Computed values

With GGA-PBEsol, we obtain for the bcc-Mo asymmetric 52.2° Σ75 (3 -4 0)/(2 -11 10) grain boundary with N impurities (lowest arrangement found, 5.37 solute atoms per nm²) (remark: not checked against measurements) an average segregation energy per solute atom, referenced to the solute's most stable site in bulk Mo (negative = bound) of -1.91 eV.